First-principles data

- Ba8Cu3Nb5O24 (Amm2): r2SCAN magnetization M 0.00 μB per atom
- Ti3CrC (Pm-3m): r2SCAN magnetization M 0.68 μB per atom
- Ag2CoGe2Te5 (P2_1/c): r2SCAN+rVV10 (remark: the magnetic order is undecided) magnetization M 0.10 μB per atom
- Bi3NbO5 (I4mm): r2SCAN+rVV10 magnetization M 0.00 μB per atom
- copper molybdate (Cmcm): r2SCAN+U+rVV10 magnetization M 0.00 μB per atom
- CoBe3O (P-4m2): r2SCAN magnetization M 0.00 μB per atom
- PdGaS3 (R-3m): r2SCAN+rVV10 magnetization M 0.00 μB per atom
- Sc5MgSi (P2_1/m): r2SCAN (remark: the magnetic order is undecided) magnetization M 0.00 μB per atom
- AlB3C3 (C2/m): r2SCAN magnetization M 0.00 μB per atom
- Ti2NbAl2 (Pmn21): r2SCAN magnetization M 0.00 μB per atom
- Ca2SnPF3 (R-3m): r2SCAN magnetization M 0.00 μB per atom
- NaAlTe2 (C2/m): r2SCAN magnetization M 0.00 μB per atom
- InSbS (R-3m): r2SCAN+rVV10 magnetization M 0.00 μB per atom
- RuNbO5 (P2_1/c): HSE06+D3 magnetization M 0.00 μB per atom
- ilmenite-type CaPbO3 (R-3): r2SCAN magnetization M 0.00 μB per atom
- V2AlAs3 (P3): r2SCAN+rVV10 magnetization M 0.10 μB per atom
- MnVO3-II: r2SCAN (remark: the magnetic order is undecided) magnetization M 1.20 μB per atom
- NiHfS3 (R-3): r2SCAN+rVV10 magnetization M 0.00 μB per atom
- Ac2Si3O9 (I23): r2SCAN magnetization M 0.00 μB per atom
- SmRu2Al10 (Cmcm): r2SCAN (remark: 4f moments left out) magnetization M 0.00 μB per atom
- MgBO2F (I-42m): r2SCAN magnetization M 0.00 μB per atom
- CrNi2Ga2 (Cmmm): r2SCAN (remark: the magnetic order is undecided) magnetization M 0.06 μB per atom
- CaZnSnN2 (P2_1/c): r2SCAN magnetization M 0.00 μB per atom
- Mn4AlSnGe (P4mm): r2SCAN (remark: the magnetic order is undecided) magnetization M 0.08 μB per atom